Calculated properties

crystal  symmetry  case  method  remark  forward hop barrier [eV]
Mo  Im-3m  jump of one solute Mg atom into a neighboring Mo vacancy, 2.73 Å jump with fractional vector 0.5, 0.5, 0.5  RPBE  not checked against measurements  0.57
LiAl  Fd$\bar{3}$m  migration of a lattice Li atom into a neighboring V_Li site, d = 2.75 Å, Δ(x, y, z) = (-0.25, 0.25, 0.25) in fractional coordinates  DFT-r2SCAN  not checked against measurements  0.12
PtAl  P2$_{1}$3  migration of a lattice Pt atom into a neighboring V_Pt site, d = 3.02 Å, Δ(x, y, z) = (0.19, -0.31, 0.5) in fractional coordinates  DFT-PBEsol  not checked against measurements  2.37
TaSi$_{2}$  P6$_{2}$22  migration of a lattice Si atom into a neighboring V_Si site, d = 2.55 Å, Δ(x, y, z) = (0.32, 0.16, 0.33) in fractional coordinates  DFT-PBEsol  not checked against measurements  0.88
Ru  P6$_{3}$/mmc  impurity-diffusion jump of one hafnium atom into a neighboring ruthenium vacancy, d = 2.7 Å, Δ(x, y, z) = (1, 1, 0) in fractional coordinates  DFT-r2SCAN  not checked against measurements  1.08
Cu  Fm$\bar{3}$m  impurity-diffusion jump of one palladium atom into a neighboring copper vacancy, d = 2.53 Å, Δ(x, y, z) = (0, 0.5, 0.5) in fractional coordinates  DFT-r2SCAN  not checked against measurements  0.90
LaSi2  I41/amd  jump of one host Si atom into a neighboring Si vacancy, 2.34 Å jump with fractional vector 0, 0, -0.17  DFT-PBEsol  not checked against measurements  0.32
Al  Fm$\bar{3}$m  impurity-diffusion jump of one cobalt atom into a neighboring aluminum vacancy, d = 2.83 Å, Δ(x, y, z) = (0, 0.5, 0.5) in fractional coordinates  RPBE  not checked against measurements  1.22
Ta  Im-3m  jump of one solute Mg atom into a neighboring Ta vacancy, 2.86 Å jump with fractional vector 0.5, 0.5, 0.5  DFT-r2SCAN  not checked against measurements  0.62
Al2Ti  Cmmm  jump of one host Ti atom into a neighboring Ti vacancy, 3.78 Å jump with fractional vector 0, -0.31, 0, with the a axis shorter than b  RPBE  not checked against measurements; may depend on the cell's size; another atom leaves its site on the way  5.85
Al$_{2}$La  Fd$\bar{3}$m  migration of a lattice Al atom into a neighboring V_Al site, d = 2.88 Å, Δ(x, y, z) = (0, 0.25, 0.25) in fractional coordinates  RPBE  not checked against measurements  0.81
ZrSi$_{2}$  Cmcm  migration of a lattice Zr atom into a neighboring V_Zr site, d = 3.64 Å, Δ(x, y, z) = (0, -0.21, -0.5) in fractional coordinates  DFT-PBEsol  not checked against measurements; another atom leaves its site on the way  5.29
ZrAl  Cmcm  migration of a lattice Al atom into a neighboring V_Al site, d = 4.27 Å, Δ(x, y, z) = (0, 0, 1) in fractional coordinates  DFT-r2SCAN  not checked against measurements; not relaxed in its magnetic state; another atom leaves its site on the way  4.80
Al3Ir  P63/mmc  jump of one host Al atom into a neighboring Al vacancy, 2.76 Å jump with fractional vector 0.33, 0.67, -0.16, from the 4f Al site to an equivalent one  DFT-PBEsol  not checked against measurements; the lattice has imaginary phonons in one or more functionals  0.00
NbSi$_{2}$  P6$_{2}$22  migration of a lattice Si atom into a neighboring V_Si site, d = 2.64 Å, Δ(x, y, z) = (0.32, 0.63, 0) in fractional coordinates  DFT-PBEsol  not checked against measurements  0.67
YSi  Cmcm  migration of a lattice Si atom into a neighboring V_Si site, d = 2.5 Å, Δ(x, y, z) = (0, -0.15, -0.5) in fractional coordinates  DFT-PBEsol  not checked against measurements; not relaxed in its magnetic state  0.81